Simulation summary

InGaZnO4 (amorphous), O atom (bonded to 2 In and 2 Zn; 2.94 Å from the defect) at an O vacancy (charge 0; the missing O was bonded to 1 In, 1 Ga and 1 Zn; nearest metals In at 1.8 Å, Zn at 1.9 Å, Ga at 2.3 Å, In at 2.9 Å and In at 3.5 Å) by LAK on r2SCAN geometries (remark: such values missed their lab check; a learned potential made the glass) => ¹⁷O quadrupole coupling C_Q (eQV_zz/h) -2.55 MHz